DFT results

r2SCAN+rVV10 gives glassy NbSiTaOx (Nb:Si:Ta = 70:22:8) (remark: a learned potential made the glass; the cells have voids) a mean Born effective charge of niobium of 6.12 e, a mean Born effective charge of oxygen of -2.38 e, a mean Born effective charge of silicon of 4.05 e and a mean Born effective charge of tantalum of 6.16 e.
r2SCAN+rVV10 predicts that glassy SiBCN (atomic ratio Si:B:C:N = 48:17:24:11, 2.721 g/cc) (remark: a learned potential made the glass) has a specific heat capacity in the harmonic approximation at 500 K of 1.02 kJ/(kg K) and a specific heat capacity in the harmonic approximation at 600 K of 1.09 kJ/(kg K).